Al3RhCa2 (10-10) (P6_3/mmc, No. 194), 9.6 Å film
functional: PET-OMat-S (machine-learned potential)
surface formation energy: 0.75 J/m²